{"compound": "Sc5PS4", "space_group": "I4/m", "system": "spin-orbit: if heavy", "method": "DFT-r2SCAN", "r2SCAN resistivity of a square wire of width 8 nm at 300 K, including any spin-orbit correction [μΩ-cm]": 29.8}
{"compound": "γ-NaAsSe2", "method": "DD-r2SCANH with spin-orbit coupling", "Eg^dir − Eg (DD-r2SCANH) [eV]": 0.00}